Calculated properties

Crystal	Space group	Case	Theory	Remark	Result
triclinic Ta2Bi4O11	P-1	point defect S_O (site 4 of 11), 1 out of 22	r²SCAN+D3(BJ)	-	substitutional energy 2.7 eV
ZrTi2NbN4	P4mm	Sn substituting for Ti (site 1 of 2), 1 in 8	r²SCAN-L	doubtful: it includes the strain energy of another functional's geometry	substitutional energy 6.3 eV
α-Sn	Fd-3m	Mo substituting for Sn, 1 in 32	r²SCAN+rVV10	-	total magnetic moment per cell 2.005 μ_B; maximum local spin moment 1.899 μ_B
tetragonal AlZn2Ti5	I4/mmm	(100) face, t_film = 9.9 Å	PET-MAD-S 1.6 (machine-learned potential)	-	surface energy per unit area 2.0 J/m²